Simulation summary

| formula | system | method | remark | O 1s BE shift vs. mean O BE of the defect-free film [eV] |
|---|---|---|---|---|
| InGaZnO4 with an amorphous structure | O atom (neighbours Zn at 2.09 Å (which has 3 O), In at 2.10 Å (6 O), In at 2.25 Å (5 O), In at 2.33 Å (6 O); 2.57 Å from the defect) at an O vacancy (charge 0; the missing O was bonded to 1 In, 1 Ga and 2 Zn; nearest metals Zn at 1.5 Å, Ga at 2.0 Å, Zn at 2.3 Å, In at 2.9 Å and Ga at 3.3 Å) | HSE06 ΔSCF on r²SCAN geometries | not checked against measurements; a learned potential made the glass | -0.06 |